{"formula": "monoclinic InGaZnO4 (indium gallium zinc oxide)", "sg": "P2/m, #10", "case": "nearest-neighbor Si_Ga–N_O pair, Ga and Zn ordered in rows, charge +1, spin 1/2, on the O site with 2 Ga and 2 Zn at a mean 2.03 Å, about C1 symmetry, nucleus: In with 6 O at 2.13 to 2.28 Å, 3.26 Å from the atom with the most spin", "xc": "PBEsol on HSE06 geometries", "remark": "the sign means little, as η is near 1", "quadrupolar coupling constant CQ of ¹¹⁵In [MHz]": 164}
{"formula": "bixbyite diindium trioxide", "sg": "Ia-3, #206", "case": "nearest-neighbor Si_In–N_O pair, charge +3, spin 1/2, on the In site with 6 O at a mean 2.19 Å, about C1 symmetry, nucleus: In with 5 O at 2.12 to 2.15 Å, 3.0 Å from the atom with the most spin", "xc": "DD-PBE0 on HSE06 geometries", "quadrupolar coupling constant CQ of ¹¹⁵In [MHz]": 247, "Voronoi atomic spin population ρ [electrons]": 0.001}